Computed values

formula, case, functional, remark, result
"1.3×10²¹ cm⁻³ Zn-doped SiC (polytype 4H, P63mc, C-site dopant fraction 2.78%)", "periodic array of neutral dopants, site beside 4 Si (hexagonal), at the undoped r2SCAN lattice, site symmetry 3m, no spin-orbit coupling", r²SCAN, "not checked against measurements; another form is close in energy, and other methods may prefer it", shift on doping of the lowest level into which the valence band edge splits -0.152 eV; spectral weight of the lowest level into which the valence band edge splits 81 %; shift on doping of the second-lowest level into which the valence band edge splits 2.042 eV; spectral weight of the second-lowest level into which the valence band edge splits 12 %
InAs (F-43m) with a substitutional tin concentration of 1.1×10²¹ cm⁻³ (6.25% of the arsenic sublattice), "periodic array of neutral dopants, at the undoped r2SCAN+rVV10 lattice, no spin-orbit coupling", LAK on r2SCAN geometries, not checked against measurements, shift on doping of the lowest level into which the valence band edge splits -0.535 eV; spectral weight of the lowest level into which the valence band edge splits 21 %; shift on doping of the second-lowest level into which the valence band edge splits 0.335 eV; spectral weight of the second-lowest level into which the valence band edge splits 77 %
3C-SiC (F-43m) with Be on 3.12% of the C sites (1.5×10²¹ cm⁻³), "periodic array of neutral dopants, at the undoped r2SCAN lattice, site symmetry -42m, no spin-orbit coupling", TASK on r2SCAN geometries, "not checked against measurements; another form is close in energy, and other methods may prefer it; the valence band edge is ill-defined", shift on doping of the lowest level into which the valence band edge splits (majority spin) -0.336 eV; spectral weight of the lowest level into which the valence band edge splits (majority spin) 61 %; shift on doping of the second-lowest level into which the valence band edge splits (majority spin) 0.755 eV; spectral weight of the second-lowest level into which the valence band edge splits (majority spin) 13 %; shift on doping of the third-lowest level into which the valence band edge splits (majority spin) 0.834 eV; spectral weight of the third-lowest level into which the valence band edge splits (majority spin) 24 %
Zn2SnO4 (P4122) with Sb on 12.5% of the Zn sites (3.1×10²¹ cm⁻³), "periodic array of neutral dopants, site beside 4 O, at the undoped r2SCAN lattice, site symmetry 2, no spin-orbit coupling", LAK on r2SCAN geometries, not checked against measurements; its carriers are neither clearly free nor bound, shift on doping of the lowest level into which the valence band edge splits -0.236 eV; spectral weight of the lowest level into which the valence band edge splits 23 %; shift on doping of the second-lowest level into which the valence band edge splits -0.176 eV; spectral weight of the second-lowest level into which the valence band edge splits 7 %; shift on doping of the third-lowest level into which the valence band edge splits -0.012 eV; spectral weight of the third-lowest level into which the valence band edge splits 11 %
rhombohedral InGaZnO4 (R3m) with Mn substituting for 11.1% of the Ga (1.4×10²¹ dopants per cm³), "crystal with Ga and Zn in separate layers, periodic array of neutral dopants, at the undoped r2SCAN lattice, no spin-orbit coupling", LAK on r2SCAN geometries, not checked against measurements; the valence band edge is ill-defined, shift on doping of the lowest level into which the valence band edge splits (majority spin) -0.042 eV; spectral weight of the lowest level into which the valence band edge splits (majority spin) 49 %; shift on doping of the second-lowest level into which the valence band edge splits (majority spin) 0.147 eV; spectral weight of the second-lowest level into which the valence band edge splits (majority spin) 42 %
Ia-3 In2O3 containing 1.9×10²¹ Ce atoms/cm³ in place of 6.25% of the In atoms, "periodic array of neutral dopants, site beside 6 O, at the undoped r2SCAN lattice, site symmetry 2, no spin-orbit coupling", HSE06 on r2SCAN geometries, "not checked against measurements; another form is close in energy, and other methods may prefer it; dopant states pin the Fermi level, so the carrier count is an estimate", shift on doping of the lowest level into which the valence band edge splits (minority spin) -0.134 eV; spectral weight of the lowest level into which the valence band edge splits (minority spin) 8 %; shift on doping of the second-lowest level into which the valence band edge splits (minority spin) -0.018 eV; spectral weight of the second-lowest level into which the valence band edge splits (minority spin) 84 %
Zn2SnO4 (P4122) with 25% Si substitution for Sn (3.1×10²¹ cm⁻³), "periodic array of neutral dopants, at the undoped r2SCAN lattice, no spin-orbit coupling", HSE06 on r2SCAN geometries, not checked against measurements, shift on doping of the lowest level into which the valence band edge splits 0.024 eV; spectral weight of the lowest level into which the valence band edge splits 33 %; shift on doping of the second-lowest level into which the valence band edge splits 0.102 eV; spectral weight of the second-lowest level into which the valence band edge splits 39 %; shift on doping of the third-lowest level into which the valence band edge splits 0.332 eV; spectral weight of the third-lowest level into which the valence band edge splits 18 %
"Tl-substituted 3C-SiC (F-43m, 1.56% of the C sublattice, dopant concentration 7.6×10²⁰ cm⁻³)", "periodic array of neutral dopants, at the undoped r2SCAN lattice, no spin-orbit coupling", TASK on r2SCAN geometries, not checked against measurements, shift on doping of the lowest level into which the valence band edge splits (majority spin) -0.121 eV; spectral weight of the lowest level into which the valence band edge splits (majority spin) 88 %; shift on doping of the second-lowest level into which the valence band edge splits (majority spin) 1.747 eV; spectral weight of the second-lowest level into which the valence band edge splits (majority spin) 8 %
diamond (Fd-3m) with 3.12% of the C atoms replaced by Te (5.5×10²¹ cm⁻³), "periodic array of neutral dopants, at the undoped r2SCAN lattice, site symmetry 3m, no spin-orbit coupling", r²SCAN, "not checked against measurements; another form is close in energy, and other methods may prefer it; its carriers are neither clearly free nor bound", shift on doping of the lowest level into which the valence band edge splits 0.082 eV; spectral weight of the lowest level into which the valence band edge splits 55 %; shift on doping of the second-lowest level into which the valence band edge splits 0.185 eV; spectral weight of the second-lowest level into which the valence band edge splits 28 %
GaAlAs2 (P-4m2) with Si on 1.56% of the As sites (3.4×10²⁰ cm⁻³), "ordered alloy, periodic array of neutral dopants, at the undoped r2SCAN lattice, no spin-orbit coupling", r²SCAN, not checked against measurements, shift on doping of the lowest level into which the valence band edge splits -0.323 eV; spectral weight of the lowest level into which the valence band edge splits 10 %; shift on doping of the second-lowest level into which the valence band edge splits 0.084 eV; spectral weight of the second-lowest level into which the valence band edge splits 89 %
GaAlAs2 (P-4m2) with Si on 6.25% of the As sites (1.4×10²¹ cm⁻³), "ordered alloy, periodic array of neutral dopants, at the undoped r2SCAN lattice, no spin-orbit coupling", TASK on r2SCAN geometries, not checked against measurements, shift on doping of the lowest level into which the valence band edge splits -0.694 eV; spectral weight of the lowest level into which the valence band edge splits 8 %; shift on doping of the second-lowest level into which the valence band edge splits 0.206 eV; spectral weight of the second-lowest level into which the valence band edge splits 46 %; shift on doping of the third-lowest level into which the valence band edge splits 0.264 eV; spectral weight of the third-lowest level into which the valence band edge splits 45 %
silicon (space group Fd-3m) substitutionally doped with oxygen to 7.7×10²⁰ atoms/cm³ (1.56 atomic percent), "periodic array of neutral dopants, at the undoped r2SCAN lattice, site symmetry mm2, no spin-orbit coupling", r²SCAN, not checked against measurements, shift on doping of the lowest level into which the valence band edge splits -0.156 eV; spectral weight of the lowest level into which the valence band edge splits 51 %; shift on doping of the second-lowest level into which the valence band edge splits 0.025 eV; spectral weight of the second-lowest level into which the valence band edge splits 30 %; shift on doping of the third-lowest level into which the valence band edge splits 0.738 eV; spectral weight of the third-lowest level into which the valence band edge splits 10 %
In2O3 (Ia-3) with Bi on 6.25% of the In sites (1.9×10²¹ cm⁻³), "periodic array of neutral dopants, site beside 6 O, at the undoped r2SCAN lattice, site symmetry -3, no spin-orbit coupling", r²SCAN, "not checked against measurements; another form is close in energy, and other methods may prefer it", shift on doping of the lowest level into which the valence band edge splits -0.086 eV; spectral weight of the lowest level into which the valence band edge splits 54 %; shift on doping of the second-lowest level into which the valence band edge splits -0.007 eV; spectral weight of the second-lowest level into which the valence band edge splits 40 %